Simulation summary

Pb4SnTe5 in Immm, orthorhombic by r²SCAN (remark: without LO-TO splitting) => top zone-centre optical mode 115 cm^-1
CaRhSn5 in P4/mmm, tetragonal by OFR2 => computed bandgap energy 0.00 eV
MnPtO4 in P-1, triclinic by optB88-vdW => net magnetic moment μ 0.00 μB/atom
ZnAl4P4S in R3m by HSE => computed smallest direct gap 3.185 eV
L10 NiFe in P4/mmm, tetragonal, +3% axial strain along [100] at fixed cross-section by HSE => computed bandgap energy 0.00 eV
PrMn2GeSi in I4mm, tetragonal by GGA-PBEsol => net magnetic moment μ 1.03 μB/atom
Pb3CdTe4 in Pmmm, orthorhombic, biaxial ε∥ = +2%, (001) plane by PET-OMAD-S (machine-learned potential) => strain energy Es 5.624 meV atom⁻¹, mean biaxial stress (tension positive) 1.373 GPa
LiTaIrAl in F-43m, cubic, biaxial ε∥ = +3%, (001) plane by GGA-PBEsol (remark: doubtful) => static dielectric constant ε0 35.4
LaTe2 in C2/m, -0.75% uniaxial strain along [100] by GGA-PBEsol (remark: doubtful) => mean high-frequency relative permittivity 14.75, isotropically averaged refractive index n(λ → ∞) 3.841
full-Heusler Ba2AuSb by MS0 => computed smallest direct gap 1.106 eV
Mg3NiO4 in Pm-3m, cubic, [110] axis strained uniaxially by +3% by r2SCAN+rVV10 => maximum local spin moment 1.575 Bohr magnetons, strain energy Es 7.781 meV atom⁻¹, applied uniaxial stress (σ > 0 for tension) 8.937 GPa
SrPdF6 in Fm-3m, cubic by GGA-PBEsol => lowest optical phonon frequency at Γ (imaginary shown as negative) -39.62 cm^-1, mean high-frequency relative permittivity 2.276, isotropically averaged refractive index n(λ → ∞) 1.509, refractive index difference ne − no 0.000
ZrTa2SiC2 in P63mc, hexagonal, fixed ZrTa2AlC2 cell by SCAN => near-Fermi-level density of states (DOS, window half-width ≈ 0.4 eV) 0.362 states/eV per atom
NiAs-type titanium monoarsenide, applied [11-20]–[1-100] shear of +1.5% by r²SCAN => average nearest-neighbor distance ⟨dNN⟩ 2.598 Å, minimum first-shell distance around Ti 2.598 Å, d_max from Ti to its first coordination shell 2.607 Å
KIF2 in P63/mmc, hexagonal by PET-MAD-S 1.6 (machine-learned potential) (remark: without LO-TO splitting) => top zone-centre optical mode 483 cm^-1
K2MgH3F in Immm, orthorhombic, under 4.5 GPa by r2SCAN+D4 (remark: without LO-TO splitting) => top zone-centre optical mode 1486 cm^-1